crystal; system; theory; remark; lg(A/s⁻¹) for the forward reaction of the adsorbed reactant, T = 250 °C; base-10 logarithm of the unimolecular rate constant from the adsorbed state in s⁻¹ at 250 °C
Si(100)-(2×1), with one H on each dimer atom; reaction Si-H* + SiH2I2 → Si-SiH2I* + HI, 1.18 nm² cell, gas at 10 Pa; transition-state theory on r2SCAN+rVV10; "this method missed its lab check on sticking probabilities; an upper limit; other bonds change too; the saddle may be that of another motion; with estimated vibrations"; 13.0; -2.2
a-SiO2 (4.1 OH/nm²); "reaction [C5H13O2Si]* + Mo(CO)6 → [C5H13O2Si]Mo(CO)5* + CO at a full inhibitor layer of trimethoxy(propyl)silane (bound by Si(nPr)(OMe)3 + H* → SiC5H13O2* + CH4O; 2.8 per nm²), less one molecule per cell,, 1.45 nm² cell, gas at 10 Pa"; transition-state theory on r2SCAN+rVV10; "not checked against measurements; one patch of a glass that a learned potential made; the slab has a lower form; with estimated vibrations"; 11.7; -3.7
Cu(111) (clean surface); "reaction Ru(tmm)(CO)3 → Ru(tmm)(CO)2* + CO* (Ru(tmm)(CO)3 = tricarbonyl(trimethylenemethane)ruthenium) at a full inhibitor layer of butanethiol (bound by BuSH → C4H9S* + ½ H2; 6.1 per nm²), less one molecule per cell,, 1.48 nm² cell, gas at 10 Pa"; transition-state theory on r2SCAN+rVV10; "not checked against measurements; from a constrained structure, not a true saddle; the inhibitors move aside, over an unknown barrier; with estimated vibrations"; 13.0; -10.4
a-TiO2 (4.1 OH/nm²); "reaction O-H* + HfCl4 → O-HfCl3* + HCl at a full inhibitor layer of butylphosphonic acid (bound by BuPO3H2 + OH* → PC4H10O3* + H2O; 3.4 per nm²), less one molecule per cell,, 1.46 nm² cell, gas at 10 Pa"; transition-state theory on r2SCAN+rVV10; "not checked against measurements; from a constrained structure, not a true saddle; one patch of a glass that a learned potential made; the products lie above the transition state; the reference layer relaxed to a lower form; with estimated vibrations"; 12.5; -5.5
Ru(0001) (clean surface); "reaction [C3H7O]* + Hf(NMe2)4 → NMe2* + [C3H7O]Hf(NMe2)3 (Hf(NMe2)4 = tetrakis(dimethylamido)hafnium) at a full inhibitor layer of isopropanol (bound by iPrOH → C3H7O* + ½ H2; 3.8 per nm²), less one molecule per cell,, 1.57 nm² cell, gas at 10 Pa"; transition-state theory on r2SCAN+rVV10; "not checked against measurements; from a constrained structure, not a true saddle; the top may be a constrained point on the way into the layer; with estimated vibrations"; 13.5; 5.4
W(110) (clean surface); "reaction HfCpCl3 → Hf(C5H5)Cl2* + Cl* (HfCpCl3 = trichloro(cyclopentadienyl)hafnium) at a full inhibitor layer of bis(dimethylamino)dimethylsilane (bound by SiMe2(NMe2)2 → SiC4H12N* + C2H6N*; 1.3 per nm²), 1.48 nm² cell, gas at 10 Pa"; transition-state theory on r2SCAN+rVV10; "not checked against measurements; with estimated vibrations"; 12.2; 0.2
a-HfO2 (6.7 OH/nm²); "reaction tBuCOOH → O2CtBu* + H* (by O-H scission; tBuCOOH = pivalic acid), 1.19 nm² cell, gas at 10 Pa"; transition-state theory on r2SCAN+rVV10; "this method missed its lab check on sticking probabilities; a lower path may exist; an unconfirmed saddle; one patch of a glass that a learned potential made; other bonds change too; with estimated vibrations"; 12.8; 11.6
Pt(111) (clean surface); "reaction Mo(MeCp)(CO)2(NO) → C8H6MoNO3* + H* (by C-H scission; Mo(MeCp)(CO)2(NO) = dicarbonyl(methylcyclopentadienyl)(nitrosyl)molybdenum), 1.07 nm² cell, gas at 10 Pa"; transition-state theory on r2SCAN+rVV10; "this method missed its lab check on sticking probabilities; its electronic state is in doubt; with estimated vibrations"; 12.5; 5.7